DFT results

hybrid DFT (HSE06) predicts that Cu3TeS (P21/m) has a computed band gap of 0.0 eV.

hybrid DFT (HSE06) predicts that Re$_2$ScO$_6$ (#14) has a computed band gap of 0.0 eV.

DFT (r2SCAN) predicts that Ca2MnCrN4 (Pmmn) has a computed band gap of 0.0 eV.

hybrid DFT (HSE06) gives OsBiSe (#14) a computed band gap of 1.2 eV.